HSE06 ΔSCF on r2SCAN+rVV10 geometries run on β-Si3N4(0001) with 6.0 OH and 6.0 NH per nm², F atom (in HF, which has no bond to the surface; bonded to H; donating an H bond to O) of reacted F2 (split into HF (with H from the slab, with no bond to the surface) and F (on N)), coverage 0.67 per nm² (remark: not checked against measurements; the surface is metastable, as it has a lower form; other products may be lower) finished: core-level F 1s binding-energy shift (relative to F bonded to F in gaseous F2) = -5.07 eV
HSE06-D3(BJ)//r2SCAN+rVV10 run on amorphous HfO2 with 6.7 OH/nm², inhibitor layer of diethyl sulfide (bound by Et2S → Et2S*), cell footprint 1.19 nm² (remark: r2SCAN+rVV10 missed its lab check on layers' densities and losses; one patch of a glass that a learned potential made; this layer may not form) finished: saturation coverage (until sites run out or further molecules gain over 0.5 eV less than the first) = 0.8 molecules per nm²
r2SCAN run on 4H-SiC, interstitial H atom complexed with a C-on-Si antisite, 4H polytype, charge +1, Cs symmetry, local vibrational mode: the 6th highest of 6, mostly of atoms other than the defect's H and C, in a phonon gap (remark: its lab check passed, but had no case like this) finished: isotope shift of the harmonic wavenumber (¹³C in place of ¹²C at a C 1.53 Å from the defect's C) = -11.7 cm-1
RPBE on rescaled r2SCAN geometries run on cobalt silicide (CoSi2) (space group Fm-3m), free-standing (111) slab, 0.31 nm thick,, atomic layers: 3, termination: Si on Co (both faces), unrelaxed first interlayer spacing: 0.77 Å, temperature: 300 K, current direction: [10-1] (remark: not checked against measurements) finished: ballistic conductance per width = 4.37 G₀/nm, ballistic conductance per cross-sectional area = 1.09 ×10¹⁵ S/m², ratio to the bulk's ballistic conductance per area = 1.39, ratio to the bulk's conductivity (at the same constant relaxation time) = 1.48
HSE06 run on a-ZrO2/a-Al2O3 interface with a nearby oxygen vacancy, 3.1 Å into a-ZrO2 from interface 2, 2 Zr neighbors (EF = E_VBM of a-ZrO2, μ set by O2 molecules) (remark: one site in one model; not checked against measurements) finished: formation energy (charge +1) = 2.16 eV
rev-vdW-DF2 run on solid Si3NH9 (SMILES [SiH3]N([SiH3])[SiH3]), molecular crystal, space group P-1, Z = 2 in the primitive cell (remark: this method missed its lab check on differences between like compounds; this functional's sublimation energies depend on the pseudopotentials) finished: static sublimation energy (no vibrations) = 59.5 kJ/mol, sublimation enthalpy at 298 K = 54.2 kJ/mol, energy to separate the crystal into unrelaxed molecules = 59.8 kJ/mol, energy change of a free molecule on relaxing from its shape in the crystal = -0.2 kJ/mol
r2SCAN+rVV10 run on tetragonal (P42/nmc) Hf0.5Zr0.5O2 with Gd on 6.25% of the cation sites and compensating vacancies on 1.56% of the O sites, clamped to the polar phase's (001) plane at 0% biaxial strain, in its own lowest orientation, one quasi-random Hf15Zr15Gd2O63 cell (remark: the tetragonal cell is distorted, and is tetragonal only on average) finished: effective coordination number of Gd = 7.7, mean bond length of Gd = 2.350 Å, effective coordination number of Hf = 6.4, mean bond length of Hf = 2.127 Å, effective coordination number of Zr = 6.4, mean bond length of Zr = 2.144 Å
LDA run on wurtzite ZnO with Sr on 16.7% of the cation sites, stress-free, one quasi-random Zn40Sr8O48 cell, single domain (remark: not checked against measurements) finished: piezoelectric constant e33 = 1.36 C/m², piezoelectric constant e31 = -0.67 C/m², piezoelectric constant e15 = -0.51 C/m², piezoelectric constant e31,f of a clamped film = -1.50 C/m²
r2SCAN run on Li-substituted wurtzite ZnO, 8.33% on cation sites, with 4.17% of O sites vacant to compensate, 0 GPa, Zn44Li4O46 quasirandom supercell, single configuration (remark: not checked against measurements) finished: static permittivity perpendicular to c (at fixed strain) = 8.36, static permittivity along c (at fixed strain) = 9.25
r2SCAN+rVV10 run on wurtzite Al0.67Sc0.33N with Y on 16.7% of the cation sites, (0001) film at -3% biaxial strain, one quasi-random Al24Sc16Y8N48 cell, single domain finished: clamped-ion piezoelectric constant e33 = -0.67 C/m², internal-strain part of the piezoelectric constant e33 = 2.69 C/m², clamped-ion elastic constant C33 = 351 GPa
harmonic transition-state theory on optB88-vdW//rev-vdW-DF2 run on H-transfer step from adsorbed SiHF to the Mo(110) surface, SiHF* → SiF* + H* (remark: the same calculation in rev-vdW-DF2 missed its lab check on barriers) finished: log10 of the forward rate constant in s⁻¹ (200 °C) = 11.8, log10 of the forward rate constant in s⁻¹ (300 °C) = 12.0, log10 of the forward rate constant in s⁻¹ (400 °C) = 12.1, log10 of the backward rate constant in s⁻¹ (300 °C, per site at unit coverages) = 8.5
RPBE//rev-vdW-DF2 run on CH adsorbed on the Si-terminated HfSi(210) surface (b < c < a) (remark: the same calculation in rev-vdW-DF2 missed its lab check) finished: formation energy (against CH4(g) and H2(g)) = 1.46 eV
rev-vdW-DF2//r2SCAN+rVV10 run on AlMe3 adsorbed on Si(111), with one OH on each top Si atom, not dissociated, surface concentration 0.87E14 cm-2 (remark: not checked against measurements; an idealized termination) finished: adsorption energy (against half a free Al2Me6 molecule) = -0.59 eV
r2SCAN+rVV10 run on clean platinum (111) surface, HfCl4 adsorbed on a full inhibitor layer of butanethiol (bound by BuSH → C4H9S* + ½ H2; 5.4 per nm²), less one molecule per cell,, cell footprint 1.67 nm² (remark: not checked against measurements) finished: molecular adsorption energy (negative if bound) = -0.46 eV
HSE06-D3(BJ)//r2SCAN+rVV10 run on amorphous SiO2 with 4.1 OH per nm², MoCl5 adsorbed on a full inhibitor layer of CF3COOH (bound by CF3COOH + OH* → C2O2F3* + H2O; 3.4 per nm²), less one molecule per cell,, 1.45 nm² cell (remark: not checked against measurements; one patch of a glass that a learned potential made; the slab has a lower form) finished: molecular adsorption energy (negative if bound) = -0.78 eV
rev-vdW-DF2 run on Ge(100)-(2×1), with one H on each dimer atom, band of the antisymmetric C-H stretch of CH3 bonded to N (2 modes per cell) at the reacting site after the step Ge-H* + SiMe3(NMe2) → Ge-NMe2* + SiHMe3, 1.3 nm² cell (remark: not checked against measurements; the product may have lower forms) finished: infrared intensity (per cell, field normal to the surface) = 9.5 km/mol
r2SCAN-D4//ωB97X-D3(BJ) run on the gas-phase ion-pair formation e⁻ + CrF3 → CrF2⁺ + F⁻ + e⁻ (remark: not checked against measurements) finished: thermochemical threshold energy at 0 K = 11.21 eV
ωB97M-V/C-PCM//B3LYP-D4 with no outer waters run on aqueous half-reaction [Cu(OH)3(H2O)] + H2O + H⁺ + e⁻ ⇌ [Cu(OH)2(H2O)3] (remark: the same calculation in ωB97M-V/SMD missed its lab check) finished: standard reduction potential vs SHE = 2.04 V
HSE06 on r2SCAN geometries run on indium-doped SiGe (F-43m) with a dopant concentration of 7.3×10²⁰ atoms/cm³ (3.12% of the silicon replaced), non-SOC calculation, ordered alloy host at its undoped r2SCAN lattice constants, periodic neutral impurity array (remark: this method missed its lab check) finished: optical effective mass (undoped host with as many holes in rigid bands) = 0.323 m_e, unscreened plasma energy (undoped host with as many holes in rigid bands) = 1.77 eV
r2SCAN+rVV10 run on substrate-free ZrO2 film 6 cation layers thick, cut parallel to the (100) plane of the monoclinic P21/c crystal, uncapped, biaxial strain: -1.5% (remark: not checked against measurements) finished: mean bond length of O bound to 2 cations (at the surface) = 1.98 Å, mean Bader charge of O bound to 2 cations (at the surface) = -1.22 e, mean bond length of O bound to 4 cations (at the surface) = 2.23 Å, mean Bader charge of O bound to 4 cations (at the surface) = -1.38 e
r2SCAN+rVV10 run on amorphous Si4O5N2 network, reaction Si-O + H2O → Si-OH + H-O of one molecule with one Si-O bond, at one 1.62 Å bond picked as typical, with the attacked Si bonded to 3 O and 1 N, and the leaving O to 2 Si at an angle of 124° to the bond, before the molecule comes (remark: a learned potential made the glass) finished: Bader charge of the attacked Si = 3.23 e, Bader charge of the leaving O = -1.63 e
HSE06 run on zinc-blende GaAs, vacancy on the As sublattice, total magnetic moment 0 μB for q = +1 and 1 μB for q = 0 (remark: one charge is never the lowest (negative U)) finished: transition level above valence band (+1/0) = 0.91 eV, transition level below conduction band (+1/0) = 0.44 eV
LDA run on tetragonal (P42/nmc) ZrO2 with Si on 6.25% of the cation sites, clamped to the polar phase's (111) plane at -3% biaxial strain, in its own lowest orientation, one quasi-random Zr30Si2O64 cell (remark: the same calculation in r2SCAN+rVV10 missed its lab check; the tetragonal cell is distorted, and is tetragonal only on average) finished: mean static permittivity (at fixed strain) = 32.7, static permittivity normal to the film (at fixed strain, with its fourfold axis at about 55° to the film's normal) = 38.5, lowest principal static permittivity (at fixed strain) = 20.3, middle principal static permittivity (at fixed strain) = 30.9, highest principal static permittivity (at fixed strain) = 46.8
PBE0-D3(BJ) on r2SCAN+rVV10 geometries run on amorphous SiOCN with 11% H (modelled as Si40O40N18C10H14), reaction Si-N + H2O → Si-OH + H-N of one molecule with one Si-N bond, at one 1.73 Å bond picked as typical, with the attacked Si bonded to 2 O, 1 N and 1 C, and the leaving N to 3 Si at angles of 116° and 118° to the bond (remark: the glass is a bond-switching model; the attacked bond doesn't fully break) finished: theoretical gap of the cell at Γ (in the product) = 6.40 eV
CCSD(T)//PBE0-D3(BJ) run on gas-phase reaction [BMe2Cl]2 → 2 BMe2Cl (remark: not checked against measurements; the dimer is a loose pair) finished: dissociation enthalpy at 298 K = 12.1 kJ/mol
PBE0-D3(BJ)//ωB97X-D3(BJ) run on gas-phase dissociative ionization e⁻ + BH(NMe2)2 → B(NMe2)2 + H⁺ + 2 e⁻ (remark: not checked against measurements) finished: thermochemical threshold energy at 0 K = 17.95 eV
HISS run on regular O atom (as a self-trapping site) near the interface of amorphous HfO2 on amorphous In3GaZn2O8, 5.3 Å into the amorphous HfO2 from interface 2, at a site bonded to 2 Hf, Fermi level at the VBM of amorphous In3GaZn2O8 (remark: one site in one model; the carrier is trapped on other atoms nearby; not checked against measurements) finished: formation energy from the neutral site as built (charge +1) = -1.15 eV
ωB97M-V//ωB97X-D3(BJ) run on gas-phase dissociation AlCpCl → AlCl + Cp (remark: not checked against measurements) finished: bond dissociation energy at 0 K = 1.45 eV
HSE06 on r2SCAN geometries run on amorphous In-Ga-Zn-O (In:Ga:Zn = 1:3:2), Zn atom (bonded to 4 O at 1.91 to 2.42 Å), no defects, quench #5 (remark: such values missed their lab check; a learned potential made the glass) finished: quadrupole coupling C_Q of ⁶⁷Zn = 38.7 MHz
dielectric-dependent range-separated hybrid r2SCAN run on interstitial N inside the layer in free-standing monolayer ZrNCl (β) (remark: the defect holds the carrier little better than the perfect sheet does; such values missed their lab check) finished: transition level above valence band (+2/+1) = 0.47 eV, transition level below conduction band (+2/+1) = 3.41 eV, transition level relative to the vacuum level (+2/+1) = -7.50 eV
ωB97M-V//ωB97X-D3(BJ) run on gas-phase reaction TaHF3⁻ → TaHF2 + F⁻ (remark: not checked against measurements; a ground state's spin is unsure) finished: dissociation energy at 0 K = 3.93 eV
r2SCAN+rVV10 run on (0001)-oriented wurtzite Al0.67Sc0.33N between shorted (110)-oriented molybdenum electrodes, 8 cation planes thick, ordered alloy with zigzag chains of the rarer cation, bcc Mo strained to fit the film, abrupt single-domain model, with 1 N added for each outermost cation at its top interface, polarized away from the top interface, planes counted from the interface that the polarization points away from (remark: not checked against measurements; an electrode reconstructed) finished: mean cation Bader charge in cation plane 7 = 2.22 e, mean cation Bader charge in cation plane 8 = 2.05 e